Calculated properties

KNaMgSiS4 (space group I222); DFT-PBEsol; directionally averaged hole effective mass (harmonic mean) 1.165 m_e; maximum zone-centre vibrational frequency of the computational cell 507.3 cm-1